DFT results

We ran transition-state theory on optB88-vdW//r²SCAN+rVV10 on the reaction O-H* + Hf(NMe2)4 → O-Hf(NMe2)3* + HNMe2 (Hf(NMe2)4 = tetrakis(dimethylamido)hafnium) at a full inhibitor layer of CF3C2H4SH (bound by CF3C2H4SH + OH* → C3H4SF3* + H2O; 3.3 per nm²) on non-crystalline HfO2 with 6.7 surface OH groups per square nanometer (1.19 nm² cell, gas at 10 Pa) (remark: not checked against measurements; an unconfirmed saddle; one patch of a glass that a learned potential made; the separated products may be too high; with estimated vibrations) and found that its log10 of the net turnover frequency in s⁻¹ at 150 °C, neglecting competing reactions is -4.5, its log10 of the net turnover frequency in s⁻¹ at 250 °C, neglecting competing reactions is -5.2 and its log10 of the net turnover frequency in s⁻¹ at 350 °C, neglecting competing reactions is -5.6.